Calculated properties

Q: What does HSEsol give for CdPb3Se4 in Pm-3m (remark: doubtful: the cell and its end members may not have kept one structure)?
A: The energy of mixing from PbSe and CdSe in the Fm-3m structure is 46.55 meV/atom.